Computed values

Q: What does rev-vdW-DF2 give for the band of the twist of NH2 bonded to Hf and Si (mixed with the rock of NH2 bonded to Hf and Si; the lower in wavenumber of 2 such; one mode per cell) at the reacting site after the step N-HfCl2(NH2)* + NH3 → N-HfCl(NH2)2* + HCl (earlier: HfCl4 binds at N-H and loses Cl as HCl, then NH3 replaces the grafted group's Cl with NH2, releasing HCl) on β-Si3N4(0001) with 6.0 NH2 and 6.0 NH per nm² (1.5 nm² cell) (remark: not checked against measurements; the product may have lower forms)?
A: The per-cell infrared absorption intensity for light polarized normal to the surface is 0.0 km/mol.

Task: estimate the LDA result for tetragonal (P42/nmc) Hf0.5Zr0.5O2 with Ge on 3.12% of the cation sites and Ce on 3.12% of the cation sites (stress-free, one quasi-random Hf15Zr15GeCeO64 cell) (remark: not checked against measurements).
Answer: shortest pseudocubic lattice parameter 5.024 Å, bpc (apc ≤ bpc ≤ cpc) 5.037 Å and largest pseudocubic lattice parameter 5.094 Å

Task: estimate the HSE06-D3(BJ)//r2SCAN+rVV10 result for the reaction Hf* + 4 F* + 2 CH3OH(g) → HfF2(OCH3)2(g) + 2 HF(g) at the added Hf atom (originally bonded to 6 F) on HfF4(100) + 1 HfF4 unit (1.52 nm² surface cell) (remark: r2SCAN+rVV10 missed its lab check on which materials etch).
Answer: ΔE_overall per atom removed 2.40 eV

Task: estimate the r2SCAN on HSE06 geometries result for Ga on Al's site next to a vacancy of O in theta-Al2O3 (C2/m) (charge -1, spin 1/2, on the Al site with 4 O at a mean 1.77 Å and the O site with 3 Al at a mean 1.79 Å, about C1 symmetry, nucleus: Al with 3 O at 1.81 to 1.88 Å and 1 Ga at 2.42 Å, 2.99 Å from the atom with the most spin).
Answer: ²⁷Al CQ -7.95 MHz and net spin within the atom's Voronoi cell 0.202 electrons

Task: estimate the LDA on PBEsol geometries result for Mo randomly substituted for W in tungsten monocarbide (WC) (P-6m2, #187) (2.9 defects per 100 lattice sites, i.e. 6% of the W sublattice).
Answer: g(EF), electronic density of states per atom at the Fermi level 0.16 states/(eV atom)

Q: What does HSE06 ΔSCF on r2SCAN+rVV10 geometries give for an F atom (in ClF, which has no bond to the surface; bonded to Cl) of reacted ClF3 (split into ClF (with no bond to the surface), CH3F (with CH3 from the slab, with no bond to the surface) and F (on Si)) on α-cristobalite SiO2(101) with a surface Si–CH3 density of 4.9 nm⁻² (θ = 0.61 nm⁻²) (remark: not checked against measurements; other products may be lower; less sure, as electrons probably drifted into a level that the hole pulls down)?
A: The F 1s CLS relative to gas-phase ClF3 (F bonded to Cl, averaged over 3 atoms) is -1.00 eV.

Q: What does RPBE on rescaled rev-vdW-DF2 geometries give for Sc substituting for one Rh atom at a depth of 5.2 Å in Rh(110) (remark: the same calculation in rev-vdW-DF2 missed its lab check on pure metals; run without spin, though it may be magnetic)?
A: The formation energy of substitutional Sc on the Rh site (referenced to the elemental solids) is -2.01 eV.

Q: What does HSE06 give for Tc on Hf's site in monoclinic HfO2 (P21/c) (charge +1, spin 1, about C1 symmetry, nucleus: O with 1 Tc at 1.97 Å and 2 Hf at 2.11 to 2.15 Å, 1.97 Å from the atom with the most spin)?
A: The p-orbital spin population in the atom's PAW sphere is 0.072 electrons.

Task: estimate the ωB97M(2) with measured sublimation enthalpies and rev-vdW-DF2's formation energy of the solid result for the reaction 5 TiCpCl3(g) + 27 SiHCl3(g) → Ti5Si3(s) + 24 SiCl4(g) + 5 CpH(g) + 11 H2(g) (remark: the same calculation in ωB97M-V missed its lab check).
Answer: ΔHr at 298 K 4.89 eV

Q: What does harmonic transition-state theory on optB88-vdW//rev-vdW-DF2 give for the reaction NbCp2* → Nb(cyclo[CCHCHCHCH])(Cp)* + H* on Si-terminated NbSi2(10-12) (remark: the same calculation in rev-vdW-DF2 missed its lab check on barriers; an adsorbate's ring lies on the surface, and has nearly left its metal)?
A: The base-10 logarithm of the forward reaction rate constant in s⁻¹ at 200 °C is 12.1, the base-10 logarithm of the forward reaction rate constant in s⁻¹ at 300 °C is 12.4 and the base-10 logarithm of the forward reaction rate constant in s⁻¹ at 400 °C is 12.6.

Q: What does PBE0-D3(BJ) on r2SCAN+rVV10 geometries give for the reaction In-O + HBr → In-Br + H-O of one molecule with one In-O bond in non-crystalline In2O3 (minimum over the sampled bonds of this type) (remark: the same calculation in r2SCAN+rVV10 missed its lab check on reaction energies; a learned potential made the glass; the search is unsure in glasses with a metal; the attacked bond doesn't fully break)?
A: The ΔE_rxn (vs. free molecule + empty glass, negative = favourable) is -0.68 eV.

Task: estimate the DD-r2SCAN result for Hf on In's site next to interstitial F in InGaZnO4 (P2/m) (with its cations ordered, on the In site with 6 O neighbours at a mean 2.19 Å, net spin 1 μB at charge +1 and 0 μB at charge 0, in a metastable form at charge +1) (remark: one vibration describes it poorly; such values missed their lab check).
Answer: ħω_eff, charge state q = +1, along the +1/0 configuration coordinate 17 meV, Huang-Rhys parameter for charge state 0, from the relaxed geometry of charge state +1 83, ħω_eff, charge state q = 0, along the +1/0 configuration coordinate 23 meV and emission FWHM at 0 K for electron capture in charge state +1 0.49 eV